## TiSb3P (Pm, #6), +3% strain along the [010] axis, no transverse cell relaxation
DFT (PBEsol) results
remark: doubtful
strain energy per atom: 6.830 meV atom⁻¹

## elpasolite Cs2KGaF6, +3% [001] uniaxial strain
DFT (PBEsol) results
strain energy per atom: 2.356 meV atom⁻¹
stress along the uniaxial loading direction (positive for tension): 1.607 GPa

## Ti2CrN3 (I4/mmm, #139), under biaxial strain of -0.75% in the (001) plane
MACE-MPA-0 (machine-learned potential) results
strain energy per atom: 2.036 meV atom⁻¹
average in-plane stress (tensile positive): -4.888 GPa

## MgPb3Sn2Se6 (P3m1, #156), -2% [11-20] uniaxial strain
DFT (LDA) results
strain energy per atom: 2.238 meV atom⁻¹
stress along the uniaxial loading direction (positive for tension): -1.404 GPa

## NbSn2 (Fddd, #70), (001) biaxial strain, ε∥ = +1.6%, ε⊥ = 0
PET-OMat-S (machine-learned potential) results
strain energy per atom: 7.905 meV atom⁻¹
average in-plane stress (tensile positive): 3.327 GPa

## cubic Laves phase NbCo2, -3% [001] uniaxial strain
PET-OMat-S (machine-learned potential) results
strain energy per atom: 9.115 meV atom⁻¹
stress along the uniaxial loading direction (positive for tension): -7.675 GPa

## B8 AlAs, under biaxial strain of -2% in the (0001) plane
AM05 results
remark: doubtful
strain energy per atom: 6.417 meV atom⁻¹

## Nb3TaVN5 (Cm, #8), under biaxial strain of +2% in the (001) plane
DFT (PBEsol) results
strain energy per atom: 16.96 meV atom⁻¹
average in-plane stress (tensile positive): 13.11 GPa

## WAu4 (I4/m, #87), -1% [100] uniaxial strain
EAM (force field) results
strain energy per atom: 0.253 meV atom⁻¹
stress along the uniaxial loading direction (positive for tension): -0.454 GPa

## Ta7Cu6 (R-3m, #166), (0001) biaxial strain, ε∥ = +1.5%, ε⊥ = 0
ADP (force field) results
strain energy per atom: 7.821 meV atom⁻¹
average in-plane stress (tensile positive): 5.242 GPa

## W2MoCo3 (Pmm2), +2.4% biaxial strain in the (010) plane
HISS results
remark: doubtful
strain energy per atom: 12.36 meV atom⁻¹

## Sn2GeSe6, sheet, +0.5% biaxial strain in its plane
DFT (PBEsol) results
strain energy per atom: 0.425 meV atom⁻¹
mean in-plane stress (σxx + σyy)/2 (negative in compression): 0.424 N/m

## Fe3Si (Fm-3m, #225), -4.5% strain along the [111] axis, no transverse cell relaxation
DFT (r2SCAN) results
remark: doubtful
strain energy per atom: 28.03 meV atom⁻¹
stress along the uniaxial loading direction (positive for tension): -20.54 GPa

## Co5Ga4Al (P4/mmm), +1.5% uniaxial strain along [110]
PET-OMat-S (machine-learned potential) results
strain energy per atom: 1.533 meV atom⁻¹
stress along the uniaxial loading direction (positive for tension): 2.831 GPa

## PdAu3Sn6 (P3m1, #156), under biaxial strain of -0.8% in the (0001) plane
DFT (r2SCAN) results
strain energy per atom: 1.127 meV atom⁻¹
average in-plane stress (tensile positive): -0.917 GPa

## Sr2IrPtGa4 (Amm2, #38), under biaxial strain of +1.5% in the (001) plane
PET-MAD-S 1.6 (machine-learned potential) results
strain energy per atom: 4.481 meV atom⁻¹
average in-plane stress (tensile positive): 2.201 GPa

## ordered Ga1.5Al1.5P2N (P3m1, #156), (11-20) biaxial strain, ε∥ = -3.6%, ε⊥ = 0
PET-OMat-S+D3(BJ) (machine-learned potential) results
strain energy per atom: 37.17 meV atom⁻¹
average in-plane stress (tensile positive): -10.66 GPa

## In4Al3Sb7 (R3m, #160), under biaxial strain of +3% in the (0001) plane
DFT (r2SCAN) results
strain energy per atom: 17.97 meV atom⁻¹
average in-plane stress (tensile positive): 2.801 GPa

## Sb2AsS2 (C2/m, #12), under biaxial strain of +1.5% in the (001) plane
r2SCAN+D3(BJ) results
strain energy per atom: 2.532 meV atom⁻¹
average in-plane stress (tensile positive): 1.079 GPa

## Ba2MgSeO6 (Fm-3m), +1.2% biaxial strain in the (001) plane
MACE-MPA-0 (machine-learned potential) results
strain energy per atom: 1.870 meV atom⁻¹
average in-plane stress (tensile positive): 1.853 GPa

## LaYO3 (P-6m2, #187), under biaxial strain of +0.8% in the (0001) plane
MACE-MPA-0+D3(BJ) (machine-learned potential) results
strain energy per atom: 1.783 meV atom⁻¹
average in-plane stress (tensile positive): 1.706 GPa

## InGaAlSb3 (Cm, #8), -1.5% [001] uniaxial strain
DFT (r2SCAN) results
strain energy per atom: 1.167 meV atom⁻¹
stress along the uniaxial loading direction (positive for tension): -0.791 GPa

## La2NiO4 (I4/mmm, #139), +3% [001] uniaxial strain
DFT (PBEsol) results
remark: not the ground state; doubtful: two programs disagree under PBEsol
strain energy per atom: 4.960 meV atom⁻¹

## Sr2CuF6 (Cmce), -0.5% uniaxial strain along [100]
PET-OMat-S (machine-learned potential) results
strain energy per atom: 0.111 meV atom⁻¹
stress along the uniaxial loading direction (positive for tension): -0.458 GPa

## Ca7Bi3O2 (I4/mmm, #139), under biaxial strain of +1.6% in the (001) plane
PET-OMat-S (machine-learned potential) results
strain energy per atom: 3.047 meV atom⁻¹
average in-plane stress (tensile positive): 1.144 GPa

## D019 WCo3 (P63/mmc, #194), under biaxial strain of +2.4% in the (0001) plane
HSEsol results
remark: doubtful
strain energy per atom: 25.73 meV atom⁻¹
average in-plane stress (tensile positive): 14.37 GPa

## Sn3S3Se2Te (P3m1), +1.6% biaxial strain in the (0001) plane
r2SCAN+D3(BJ) results
strain energy per atom: 5.062 meV atom⁻¹
average in-plane stress (tensile positive): 1.857 GPa

## ZrMnGe (I4/mmm), +0.75% uniaxial strain along [001]
SevenNet-l3i5 (machine-learned potential) results
strain energy per atom: 0.326 meV atom⁻¹
stress along the uniaxial loading direction (positive for tension): 0.845 GPa

## L12 PdCu3 (Pm-3m), +2% uniaxial strain along [001]
EAM (force field) results
strain energy per atom: 0.597 meV atom⁻¹
stress along the uniaxial loading direction (positive for tension): 0.800 GPa

## SeO2 (P212121), +2.4% shear strain between [100] and [001]
r2SCAN+D3(BJ) results
strain energy per atom: 0.467 meV atom⁻¹
stress in shear: 0.406 GPa

## rhombohedral LaNiO3, (0001) biaxial strain, ε∥ = +3%, ε⊥ = 0
SevenNet-0 (machine-learned potential) results
strain energy per atom: 19.07 meV atom⁻¹
average in-plane stress (tensile positive): 8.573 GPa

## ordered In0.8Al0.2P0.8As0.2 (R3m, #160), under biaxial strain of -2% in the (11-20) plane
GFN1-xTB (tight binding) results
strain energy per atom: 6.774 meV atom⁻¹
average in-plane stress (tensile positive): -2.102 GPa